| Compound | Case | Theory | Remark | Mo 3d5/2 core-level binding energy relative to EF (calibrated against one experimental peak) [eV] | XPS chemical shift of Mo 3d5/2 from the substrate component [eV] |
|---|---|---|---|---|---|
| Mo(110) surface with a 1/2 ML (2×1) oxygen overlayer in threefold sites | surface Mo atom (bonded to O and 10 Mo, and to Cl of the adsorbate; 1.1 Å below the adsorbate-free surface's top heavy atom; one of 3 alike) beside intact adsorbed TiCl4, surface concentration Γ = 0.89 nm⁻² | PBEsol ΔSCF on r2SCAN+rVV10 geometries | its lab check passed, but had no case like this; partly dissociated, with a bond stretched by over 18%; at best metastable, as a reacted form is lower | 228.05 | 0.15 |